crystal	symmetry	system	method	result
monoclinic Hf5TaC6	C2/m, monoclinic	(010) surface, 4.9-Å-thick slab	HSEsol	density of states N(E) averaged over approximately E_F ± 0.2 eV 0.327 states/eV per atom
tetragonal Si4C	I4_1/amd, tetragonal	-	r²SCAN+D3(BJ)-ATM	density of states N(E) averaged over approximately E_F ± 0.2 eV 0.084 states/eV per atom
Hf2MoPd	P4/mmm	-	vdW-DF-cx	density of states N(E) averaged over approximately E_F ± 0.2 eV 0.657 states/eV per atom; mean Fermi velocity ⟨v_F⟩ 4.117 10⁵ m/s
monoclinic Pt3TaTeSe7	Pm, monoclinic	two-dimensional crystal, 2 monolayers	rVV10	density of states N(E) averaged over approximately E_F ± 0.2 eV 0.415 states/eV per atom
tetragonal Ba2Ag6As5	I4/mmm, tetragonal	(101) surface, 13.4-Å-thick slab	DFT (PBEsol)	density of states N(E) averaged over approximately E_F ± 0.2 eV 0.377 states/eV per atom
orthorhombic VNiGe	Pnma, orthorhombic	(010) surface, 7.2-Å-thick slab	HSEsol	density of states N(E) averaged over approximately E_F ± 0.2 eV 0.344 states/eV per atom; spin polarization near the Fermi level 13.83 %; maximum site-projected spin moment 2.381 Bohr magnetons
BaAuSn	-	(11-20) film, about 12 Å thick, with Ge for the outermost Sn	DFT (PBEsol)	density of states N(E) averaged over approximately E_F ± 0.2 eV 0.635 states/eV per atom
orthorhombic Zr5CN4	Immm, orthorhombic	-	r²SCAN+D3(BJ)-ATM	density of states N(E) averaged over approximately E_F ± 0.2 eV 0.309 states/eV per atom
Fe3Pt2Ni	P4/mmm	(101) surface, 10.3 Å film	vdW-DF-cx	density of states N(E) averaged over approximately E_F ± 0.2 eV 0.885 states/eV per atom; spin polarization near the Fermi level -57.90 %; maximum site-projected spin moment 3.071 Bohr magnetons
tetragonal AgIn2Sn2	I4mm, tetragonal	-	vdW-DF3-opt2	density of states N(E) averaged over approximately E_F ± 0.2 eV 0.451 states/eV per atom
tetragonal V2MoPd	P4/mmm, tetragonal	(110) surface, 8.7-Å-thick slab	r²SCAN+SOC	density of states N(E) averaged over approximately E_F ± 0.2 eV 0.878 states/eV per atom
tetragonal CaLaCo4P4	P4/mmm, tetragonal	(101) surface, 3.5-Å-thick slab	r²SCAN+SOC	density of states N(E) averaged over approximately E_F ± 0.2 eV 0.436 states/eV per atom; maximum site-projected spin moment 1.291 Bohr magnetons; largest absolute orbital contribution to an atom's magnetic moment 0.062 Bohr magnetons